- Si2H6 adsorbed on Ru/Si-terminated CsCl-type RuSi(110) precovered with 13.4 O per nm², slab cell with a surface area of 0.97 nm²: RPBE//rev-vdW-DF2 (remark: the same calculation in rev-vdW-DF2 missed its lab check on clean surfaces; the surface itself rearranges; it may split as it lands; an adsorbate has partly split; the layer has a lower arrangement that the search missed; may include a further rebuilding of the surface; it binds differently on the clean surface) change in adsorbate binding energy from the clean surface (positive = weakened, negative = strengthened) 2.02 eV
- In-Ga-O in the amorphous phase (In:Ga at. ratio 1:5), O atom (bonded to 3 Ga; 1.46 Å from the defect) at an O vacancy (charge +2; the missing O was bonded to 3 Ga; nearest metals Ga at 1.7 Å, Ga at 2.1 Å, Ga at 2.2 Å, Ga at 2.5 Å and Ga at 3.3 Å): r²SCAN (remark: not checked against measurements; a learned potential made the glass; without the cell's charged background, about 0.2 eV higher per unit of positive charge; with the core hole its sign may differ) initial-state O 1s core-level binding energy shift relative to the O average in the defect-free film 0.35 eV, O 1s binding energy shift in the initial-state approximation, relative to the same atom without the defect 0.61 eV
- C out-diffusion at the Si-terminated C49-TiSi2(021) surface, axes a < c < b, 1.2 C atoms/nm², from its most stable site up to 2.37 Å deep to that on the surface: BEEF-vdW on rescaled rev-vdW-DF2 geometries (remark: not checked against measurements; the real surface would probably be partly covered by its own adatoms) overall activation barrier Ea (not ZPE-corrected) 0.64 eV
- interstitial hydrogen near the Si(001)/SiO2 interface (model 2), 1.2 Å into the Si from interface 1, bonded to 2 Si at charge +1, bonded to 1 O at charge -1: HISS (remark: one site in one model; the same calculation in HSE06 missed its lab check) energy of the +1/0 charge transition level above the valence-band maximum of silicon 0.68 eV
- CuPd in Pm-3m, in shear on (110) along [1-11], other stresses relaxed: RPBE (remark: so low a stress is rough, and there may be a later peak) true shear stress at a shear strain of 1.4% 0.27 GPa, true shear stress at a shear strain of 3.5% 0.62 GPa
- O on N's site with added H near the interface of Si3N4 on the polar faces of GaN, 6.0 Å into the GaN from interface 2, the N face, (000-1), of GaN against Si3N4: r²SCAN (remark: one site in one model; a metastable level in HSE06; the same calculation in HSE06 missed its lab check) thermodynamic charge-state transition energy (+1/0) from the valence band top of GaN 0.72 eV
- Ti(0001) with its terrace covered by 3.4 I per nm², etch step *TiI2 + *I → TiI3(g) (the Ti is an adatom, and takes I from the terrace), 1.19 nm² slab cell: r2SCAN+rVV10 (remark: not checked against measurements; r2SCAN+rVV10's magnetism here may be an artefact; the open-shell product is less sure) reaction energy including product desorption 5.68 eV, product desorption energy from the most stable adsorption geometry found 5.62 eV
- free sheet of graphene, one impact of a neutral 25 eV Cl atom, incident along the normal, on a line that passes 1.10 Å from C at the top and 1.11 Å from C at the top, slab at 0 K, at the moment of the greatest force on the projectile: r²SCAN (remark: not checked against measurements; one trajectory, not a mean) E_pot − E_pot(slab at rest, projectile at ∞) 13.77 eV
- bare, unpassivated (-111) surface of the monoclinic polymorph of HfO2, surface Hf atom (bonded to 6 O, and to F of the adsorbate; 1.2 Å below the adsorbate-free surface's top heavy atom) beside intact adsorbed hexafluorobutadiene, surface coverage 0.76 nm⁻²: r2SCAN ΔSCF on r2SCAN+rVV10 geometries (remark: its lab check passed, but had no case like this; its calibration, in a metal, may not carry over; at best metastable, as a reacted form is lower; less sure for a transition metal in a compound) Hf 4f7/2 core-level binding energy (CLBE, from the surface's pre-adsorption vacuum level, aligned to one measured peak) 21.88 eV
- monoclinic Hf0.5Zr0.5O2 (P21/c) alloyed with Ba and Ta at 3.12% and 6.25% of the metal sites, respectively, no applied stress, one SQS realization with cell contents Zr15Hf14Ta2BaO64: PBEsol mean strain-clamped static permittivity, electronic plus ionic 20.7, lowest principal static κ at fixed strain 16.6, intermediate principal static dielectric constant at constant strain 21.8, maximum principal static dielectric constant, strain-clamped 23.8
- rutile GeO2 (P42/mnm) with Ce on 6.25% of the Ge sites (2.2×10²¹ cm⁻³), periodic array of neutral dopants, at the undoped r2SCAN lattice, site symmetry mmm, no spin-orbit coupling: r²SCAN (remark: the same calculation in HSE06 missed its lab check; another form is close in energy, and other methods may prefer it; other states lie between the host-like edges) computed doped-minus-undoped band gap difference using the host-like band edges 0.361 eV
- substitutional Ti on the Co site at the Σ3 (112)[1-10] symmetric tilt grain boundary in CoSi2 (fluorite structure), solute concentration at the boundary of 1 atom/1.04 nm²: RPBE (remark: not checked against measurements; the fracture surfaces are metastable) effect of solute on work of separation, per solute atom, Rice-Wang (positive = cohesion-enhancing, negative = embrittling), ground-state solute site on either fracture surface -1.23 eV
- the reaction SiH3N(CH3)2* → SiH2N(CH3)2* + H* on Ni/Si-terminated NiSi(111) precovered with 2.6 PF3 per nm², 1.16 nm² cell: r2SCAN+rVV10//rev-vdW-DF2 (remark: the same calculation in rev-vdW-DF2 missed its lab check on clean surfaces' barriers; the saddle has no imaginary mode on a rigid slab; the layer rearranges into a higher form than its reference, and a lower one may exist) transition-state level on the energy profile, with the gas-phase reactant as zero -1.04 eV
- TiN(111) with a complete NH monolayer at the would-be N positions, C atom (bonded to 3 H and C; one of 2 alike) of intact adsorbed AlMe2(OiPr), surface coverage 1.08 nm⁻²: r2SCAN+rVV10 (remark: an idealized termination) smallest bonded C–H distance 1.09 Å, C-H bond length (max) 1.10 Å, internuclear distance of the carbon-carbon bond 1.52 Å, height above the topmost non-hydrogen atom of the adsorbate-free surface 3.6 Å
- a-InGaZnO4 obtained at a quenching rate of 3 K ps⁻¹, undefected: HSE06 on r2SCAN geometries (remark: such values missed their lab check; a learned potential made the glass) mean size of the quadrupole coupling C_Q of ⁶⁷Zn, highest of 8 quenched samples 24.7 MHz, 1σ of the mean absolute ⁶⁷Zn C_Q over 8 quenched samples 1.1 MHz, gallium-71 mean absolute C_Q (average of 8 quenched samples) 16.5 MHz, mean size of the quadrupole coupling C_Q of ⁷¹Ga, lowest of 8 quenched samples 15.2 MHz, average magnitude of the ⁷¹Ga quadrupole coupling constant C_Q, maximum of 8 quenched samples 18.2 MHz, 1σ sample-to-sample spread in the mean absolute ⁷¹Ga quadrupolar coupling constant C_Q across 8 quenched samples 1.0 MHz
- near-interface C interstitial in nitrided SiO2/4H-SiC on the polar faces, 5.6 Å into the amorphous SiO2 from interface 1, the Si face, (0001), of 4H-SiC against nitrided SiO2, bonded to 1 O + 1 Si at charge +2, bonded to 1 O + 2 Si at charge -1: HSE06 (remark: one site in one model; one charge is only metastable; includes a wider rearrangement of the stack; this method missed its lab check) ε_vert(+1 → 0) − E_VBM of 4H-SiC 1.02 eV, E_relax after vertical transition (+1 → 0) 1.19 eV, ΔQ between the relaxed geometries of charge states +1 and 0 1.7 amu^½ Å
- formation of WO2(GeH2Cl)Cl from WO2Cl2 and GeH2 via gas-phase insertion: PW6B95-D3(BJ)//ωB97X-D3(BJ) (remark: the same calculation in ωB97M-V missed its lab check on activation energies) TS enthalpy at 298 K relative to separated reactants (singlet pathway, step 2 of 2) -125.2 kJ/mol
- a-SiOCN (11 at.% H, Si40O40N18C10H14 supercell), reaction Si-O + HBr → Si-Br + H-O of one molecule with one Si-O bond, one bond selected for low ETS, r = 1.63 Å, CN(attacked Si) = 4 O, CN(leaving O) = 2 Si, θ(Si–O–Si) = 144°: transition-state theory on r2SCAN+rVV10 (remark: not checked against measurements; the glass is a bond-switching model; rough, as the saddle's unstable mode wasn't resolved; no tunnelling or back reaction) decadic logarithm of the kinetic prefactor in s⁻¹ with the zero-point vibrational term at 25 °C 10.8, log10 rate coefficient (s⁻¹, molecule already at the bond, 400 °C) 4.5, log10 of the reaction rate per bond in s⁻¹ at 400 °C, in equilibrium with the gas at 1 bar 1.9, decadic logarithm of the kinetic prefactor in s⁻¹ with the zero-point vibrational term at 400 °C 11.1, log10 rate coefficient (s⁻¹, molecule already at the bond, 900 °C) 7.4, log10 of the reaction rate per bond in s⁻¹ at 900 °C, in equilibrium with the gas at 1 bar 3.2
- unpassivated germanium (100) in the p(2×2) tilted-dimer structure, C atom (in C2H5; bonded to 2 H and C, and to Ge of the surface) of reacted GaEt3 (split into C4H10Ga (on Ge) and C2H5 (on Ge)), surface coverage 0.78 nm⁻²: r2SCAN+rVV10 (remark: other products may be lower) C-H bond distance 1.09 Å, internuclear distance of the carbon-carbon bond 1.52 Å, d(C–Ge_surf) 1.98 Å, height above the topmost non-hydrogen atom of the adsorbate-free surface 1.4 Å
- cubic (B1) AlN with 12.5% Mg on the cation sublattice and 4.17% compensating vacancies on the N sublattice, no applied stress, one SQS realization with cell contents Al42Mg6N46: PBEsol (remark: the same calculation in r2SCAN+rVV10 missed its lab check) relative energy with respect to the wurtzite phase 123.8 meV per formula unit
- sapphire (Al2O3), In atom occupying an Al lattice site, q = -2, with off-site relaxation of the indium atom: PBEsol (partly with r2SCAN force constants) + T-matrix (remark: not checked against measurements; the defect's scattering is probably a little low; a charged defect's resonance can depend on the cell's size) ν_res, lowest resonant scattering frequency of phonons, sharp or broad, from phase shifts 3.1 THz
- cubic Mo in Im-3m, Ru-S complex formed by replacing two Mo atoms with one Ru and one S, 3.27 Å pair in a 108-site cell, parent sites 3.15 Å apart, 4 host atoms common to both first shells: r²SCAN (remark: this method missed its lab check on indium's pairs in Cu and Ag) binding energy Eb (positive values indicate an attractive interaction) 0.337 eV
- cyclo[C(CH2CH3)CH2CH2CHCH] adsorbed on Al-terminated Ni2Al3(10-11): rev-vdW-DF2 Bader net charge Q_ads -1.99 e, ΔΦ upon adsorption (1 adsorbate per 1.21 nm²) 0.07 eV, highest harmonic vibrational frequency of the adsorbate 3003 cm⁻¹
- clean (110) surface of tungsten, one impact of a neutral 75 eV Ar atom, at normal incidence, aiming point 0.1 Å from the center of the largest gap between surface atoms, line of incidence 1.57 and 1.73 Å from two surface W atoms, substrate at 0 K, depths relative to the highest substrate atom, positive into the substrate: r2SCAN molecular dynamics (remark: one trajectory, not a mean) distance from the impinging particle to its closest neighbor after 0.7 fs of simulation time 4.27 Å, distance from the impinging particle to its closest neighbor after 4.1 fs of simulation time 3.67 Å, distance from the impinging particle to its closest neighbor after 7.5 fs of simulation time 3.10 Å, distance from the impinging particle to its closest neighbor after 11 fs of simulation time 2.56 Å, distance from the impinging particle to its closest neighbor after 14.4 fs of simulation time 2.08 Å, distance from the impinging particle to its closest neighbor after 18.1 fs of simulation time 1.75 Å
- MgZnO2 (Pmc21) with 12.5% of the Mg sites occupied by Mo (2.6×10²¹ cm⁻³), ordered alloy, periodic array of neutral dopants, at the undoped r2SCAN lattice, site symmetry 1, no spin-orbit coupling: TASK on r2SCAN geometries (remark: not checked against measurements; the host is distorted throughout the cell; another form is close in energy, and other methods may prefer it) computed lowest majority-spin in-gap impurity band centre, E − E_VBM 2.04 eV, computed E_min(IB, majority spin) − E_VBM for the lowest in-gap impurity band 1.89 eV, computed top of the lowest majority-spin impurity band in the gap above the valence band edge 2.22 eV, occupation of the lowest majority-spin impurity-derived band between the VBM and CBM 100 %, Mo weight of the lowest majority-spin impurity band in the band gap 60 %, fraction on the neighbours of Mo of the lowest majority-spin impurity band in the gap 19 %
- zinc-blende ZnS(110) surface with one H2S for every top-layer Zn, a third of them dissociated into SH and H, C atom (in C2H5Zn; bonded to 3 H and C) of the adsorbed product of the step S-H* + ZnEt2 → S-ZnEt* + C2H6, surface coverage 0.82 nm⁻²: r2SCAN ΔSCF on r2SCAN+rVV10 geometries (remark: its lab check passed, but had no case like this; the surface is metastable, as it has a lower form; the product may have lower forms) C 1s core-level binding energy (CLBE, from the surface's pre-adsorption vacuum level, aligned to one measured peak) 288.78 eV
- hexagonal V2AlC in P63/mmc, Rh atom occupying a vanadium lattice site: optB86b-vdW on r2SCAN geometries (remark: not checked against measurements) dissolution energy of Rh with elemental bulk Rh and V as reference states 1.27 eV
- the gas-phase ion-pair formation e⁻ + Nb(O)H(OiPr)2 → NbO(OiPr)2⁺ + H⁻ + e⁻: PBE0-D3(BJ)//ωB97X-D3(BJ) (remark: not checked against measurements) thermodynamic threshold energy at 0 K 9.28 eV
- gas-phase reaction SnCl2 + HI → SnClI + HCl: transition-state theory with Eckart tunneling on CCSD(T)//ωB97X-D3(BJ) (remark: the same calculation in ωB97M-V missed its lab check on rates; overstated, as the saddle lies below the reactants; its basis overbinds saddles with such heavy atoms, so the barrier is probably too low) log₁₀ of the second-order rate constant (cm³ molecule⁻¹ s⁻¹) in the infinite-pressure limit at 100 °C -12.2, log₁₀ of the second-order rate constant (cm³ molecule⁻¹ s⁻¹) in the infinite-pressure limit at 200 °C -12.3, log₁₀ of the second-order rate constant (cm³ molecule⁻¹ s⁻¹) in the infinite-pressure limit at 300 °C -12.4, log₁₀ of the second-order rate constant (cm³ molecule⁻¹ s⁻¹) in the infinite-pressure limit at 400 °C -12.4
- unsupported (011) nanosheet comprising 8 cationic layers of orthorhombic Pca21-Hf0.5Zr0.5O2, P along c, Hf and Zr ordered on alternate planes, 1 NH substituted for as many O per 37 Å² on each face: r2SCAN+rVV10 (remark: not checked against measurements; includes the effect of the field from its faces' net charge; the bare film is only metastable; it may have no barrier to the lower form; only metastable) surface functionalization energy per O replaced by NH (from the bare film, reactant NH3, byproduct H2O, negative if downhill) 1.080 eV
- tetragonal NbAl3 in I4/mmm, S at a vacancy trap on the Nb sublattice, nearest neighbors of S: 8 Al: r²SCAN (remark: not checked against measurements) vacancy trapping energy of interstitial sulfur neglecting zero-point energy (positive when trapping is favorable) 4.19 eV, interstitial S–vacancy binding energy including zero-point energy (positive = attractive) 4.22 eV
- In-Zn-O in the amorphous phase (In:Zn at. ratio 1:1), O atom (neighbours Zn at 1.93 Å (which has 4 O), Zn at 1.97 Å (3 O), In at 2.21 Å (5 O), In at 2.49 Å (5 O); 2.77 Å from the defect) at an O vacancy with one H 2.2 Å away (charge -1; as H on metal; the missing O was bonded to 2 In and 1 Zn; the metals nearest to the vacant site are In at 1.6 Å, In at 1.8 Å, Zn at 2.3 Å, In at 3.2 Å and In at 3.3 Å): r²SCAN (remark: such values missed their lab check; a learned potential made the glass; the structure isn't a minimum in HSE06; it may ionize in a larger cell; metals trap two of the electrons, and in HSE06 such forms are almost never as stable as charge +1) C_Q(¹⁷O) 2.73 MHz, asymmetry parameter of the nuclear quadrupole interaction 0.23